Computed values

| Crystal | Space group | Case | Theory | Remark | Result |
|---|---|---|---|---|---|
| amorphous SiCN:H with a hydrogen content of 39 at.% (simulation cell Si₃₆N₂₂C₂₈H₅₄) | - | one CO2 molecule, at one cell's lowest site, centred 1.87 Å from the nearest atom of the undisturbed glass, closest contact O to H 2.57 Å | r2SCAN+rVV10 | not checked against measurements; the glass is a bond-switching model; for the intact gas, which may also react with the glass | solution energy (from the free gas, negative if bound) -0.37 eV; zero-point correction to the solution energy 0.02 eV |
| Rh | Fm3̄m | S interstitial defect (Sᵢ), most stable site, S next to 6 Rh, S taken from S2 gas | PBEsol on rescaled r2SCAN geometries | not checked against measurements | solution energy (without zero-point energy) 1.19 eV; solution energy (with zero-point energy from r2SCAN) 1.26 eV |
| a-SiO₂ (normal density, bond-switching model) | - | one Ar atom, at one cell's lowest site, centred 3.12 Å from the nearest atom of the undisturbed glass, closest contact Ar to O 3.16 Å | rev-vdW-DF2 on r2SCAN+rVV10 geometries | not checked against measurements; the glass is a bond-switching model | solution energy (from the free gas, negative if bound) -0.21 eV |
| an extra Pb atom in organosilicate glass (SiCOH) with two methyl groups to three Si | - | charge +2, Fermi level at mid-gap, mean over cells' lowest sites | DD-PBE0 on r2SCAN geometries | not checked against measurements; the glass is a bond-switching model | solution energy (against a free Pb atom) -0.26 eV |
| amorphous Si₃N₄ with one added Tl atom | - | charge +1, Fermi level at mid-gap, mean over cells' lowest sites | r2SCAN+rVV10 on r2SCAN geometries | not checked against measurements; a learned potential made the glass; the guest binds to a flaw of the glass in some cells; the glass settled further in some cells | solution energy (against bulk Tl) 1.28 eV; solution energy (against a free Tl atom) -1.07 eV |
| an extra Zn atom in hydrogenated amorphous silicon carbonitride (SiCN:H) with 21% H | - | charge 0, mean over cells' lowest sites | HSE06 on r2SCAN geometries | not checked against measurements; the glass is a bond-switching model; the guest binds to a flaw of the glass in some cells | solution energy (against a free Zn atom) -1.15 eV |
| amorphous InGaZnO₄ with one added Co atom | - | charge +2, Fermi level at mid-gap, mean over cells' lowest sites | r2SCAN meta-GGA | not checked against measurements; a learned potential made the glass | solution energy (against bulk Co) -1.66 eV; solution energy (against a free Co atom) -6.29 eV |
| Ni | Fm3̄m | O at a vacancy trap site, ferromagnetic, O next to 4 Ni, including the vacancy's formation, O taken from H2O with release of H2 | RPBE | not checked against measurements | solution energy (without zero-point energy) 3.38 eV; solution energy (with zero-point energy) 3.14 eV |
| extra lanthanum atom in organosilicate glass (SiCOH) in which every Si bears one methyl group | - | charge 0, mean over cells' lowest sites | PBEsol on r2SCAN geometries | not checked against measurements; the glass is a bond-switching model | solution energy (against bulk La) 1.32 eV; solution energy (against a free La atom) -3.42 eV |
| organosilicate glass (SiCOH) with one methyl group to three Si (modelled as Si30C10O55H30) | - | one Ne atom, at one cell's lowest site, centred 2.41 Å from the nearest atom of the undisturbed glass, closest contact Ne to H 2.53 Å | rev-vdW-DF2 on r2SCAN+rVV10 geometries | not checked against measurements; the glass is a bond-switching model | solution energy (from the free gas, negative if bound) -0.09 eV |
| CuAl₂ | I4/mcm | one I atom captured by the Cu monovacancy, I next to 3 Cu and 10 Al, one Al atom moved from its own site to a site of Cu, including the vacancy's formation, I taken from HI with release of H2, removed Cu referred to the pure element | PBEsol on rescaled r2SCAN geometries | not checked against measurements | solution energy (without zero-point energy) 2.91 eV; solution energy (with zero-point energy from r2SCAN) 2.92 eV |
| NiAl | Pm-3m | Na on Al's site | RPBE on r2SCAN geometries | not checked against measurements | solution energy (against bulk Na and bulk Al) 2.90 eV |